Calculated properties

An interstitial hydrogen atom in SrCuScSe2S [Cmcm] was studied in r²SCAN with HSE06 band edges, where its emission linewidth at 300 K for hole capture by the -1 charge state equals 0.46 eV. Within DFT-HSE06, a defect pair of a magnesium dopant on a hafnium site and a silicon dopant on a hafnium site in monoclinic HfO2 is found to have an E_bind (EF at midgap, positive means attraction) of 0.60 eV. Interstitial Zn in Sr2ZnO3 [Pnma] was studied in DFT-HSE06 (remark: further charges may be stable), where its trap level Et − Ev (2+/+) equals 3.31 eV, its trap depth Ec − Et (2+/+) equals 0.98 eV, its trap level Et − Ev (+/0) equals 3.71 eV and its trap depth Ec − Et (+/0) equals 0.59 eV. Within DFT-r2SCAN, a random substitutional alloy of (GaxY1−x)2O3 (x = 0.75) [C2/m] (remark: The cell didn't keep the structure that is given, since its atoms lie 0.33 Å (rms) from their sites, so its values are those of a distorted form) is found to have an E_f of -2.44 eV atom⁻¹. The (001) surface of ErCo2Si2 [I4/mmm] (ending in half a plane of Er over Si) was studied in DFT-r2SCAN, where its surface energy γ equals 2.02 J/m². Within DFT-HSE06, an iron dopant on a silicon site in benitoite-type BaSi4O9 (site 2c at 1/3 2/3 0) is found to have an emission linewidth at 300 K for hole capture by the -2 charge state of 0.82 eV. Within DFT-HSE06, chlorine on the sulfur site in CdSbS2Cl [Pnma] (site 4c at 0.24 0.25 0.33) is found to have a trap level Et − Ev (+/-) of 2.06 eV and a trap depth Ec − Et (+/-) of 0.35 eV. Within r²SCAN with HSE06 band edges, interstitial H in Y2OS2 [P21/c] (in the growth that favours it most) is found to have a ΔHf (EF = E_VBM + Eg/2) of 1.74 eV. A nitrogen dopant on an oxygen site in Bi2MgO4 [C2/m] (site 4i at 0.17 0 0.81) was studied in r²SCAN with HSE06 band edges, where its FWHM at 300 K of the luminescence from electron capture by a centre of charge 0 equals 0.56 eV. A magnesium dopant on a gallium site in ordered Ga0.5Al1.5O3 [P-1] was studied in DFT-HSE06 (remark: further charges may be stable), where its trap level Et − Ev (0/-) equals 0.88 eV and its trap depth Ec − Et (0/-) equals 4.92 eV. An aluminum dopant on a silicon site in RbBaScSi3O9 [P21/c] (site 4e at 0.25 0.75 0.82) was studied in DD-RSH-CAM (remark: further charges may be stable), where its trap level Et − Ev (0/-) equals 2.96 eV and its trap depth Ec − Et (0/-) equals 5.76 eV. Within r²SCAN with HSE06 band edges, a nitrogen dopant on an oxygen site in magnesite (MgCO3) (in the growth that favours it most) (remark: further charges may be stable) is found to have a ΔHf (EF = E_VBM + Eg/2) of 2.88 eV.